We ran DFT (r2SCAN) on the Cs2Hg(TeO3)2(110) surface in C2/m and found that its surface energy σ is 0.2 J/m².

We ran r²SCAN+rVV10 on the KSbTe2(001) surface in C2/c (remark: perhaps lowered by a distortion) and found that its surface energy σ is 0.2 J/m².

When the L12 TiPt3(211) surface is calculated with DFT (r2SCAN), the surface energy σ is 2.2 J/m².

We ran r²SCAN+rVV10 on the (02-21) surface of copper chromium vanadium sulfide Cu2CrV3S8 in R-3m and found that its surface energy σ is 0.9 J/m².

We ran DFT (r2SCAN) on the (10-10) surface of Be7B2C3 in P63mc and found that its surface energy σ is 1.8 J/m².

We ran DFT (r2SCAN) on the (110) surface of Mo-Mn-Ru-Al compound Mo2MnRu3Al2 in Pn-3m and found that its surface energy σ is 2.3 J/m².

We ran r²SCAN+rVV10 on the nickel polonide(100) surface in P4/nmm (spin-restricted) and found that its surface energy σ is 0.4 J/m².

We ran r²SCAN+rVV10 on the (331) surface of PbPo in Fm-3m and found that its surface energy σ is 0.5 J/m².

We ran r²SCAN+rVV10 on the chalcopyrite zinc germanium arsenide(101) surface in I-42d and found that its surface energy σ is 0.9 J/m².

When the Th3Sb3As(41-50) surface in R3c is calculated with r²SCAN+rVV10 (remark: may be polar), the surface energy σ is 1.2 J/m².

When the Li4Ca7LaNi4N8(101) surface in P-4 is calculated with DFT (r2SCAN) (remark: perhaps lowered by a distortion), the surface energy σ is 1.0 J/m².

When the Y4SbO4I(310) surface in C2/m is calculated with DFT (r2SCAN), the surface energy σ is 0.7 J/m².